Computed values

Calculations on Hf3TiO8 (C222) (+2% biaxial strain in the (001) plane) with MACE-MPA-0+D3(BJ) (machine-learned potential) yield a volume of 13.7 Å³ per atom. With PBE0@PBE, we obtain for NaTaS3 (C2/m) (under 2 GPa pressure) a calculated smallest direct gap of 2.749 eV. With PW91, we obtain for TiNbO4 (I-4m2) (ε_biax = +0.8% in the (001) plane) a density of states within about 0.2 eV of the Fermi level of 0.580 states/eV per atom, a spin polarisation near the Fermi level of 68.47 % and a largest spin moment on one atom of 0.397 μB. Calculations on molybdenum monocarbide (P3m1) (ε_biax = +3% in the (0001) plane) with PET-OMat-S (machine-learned potential) yield a volume of 12.3 Å³ per atom.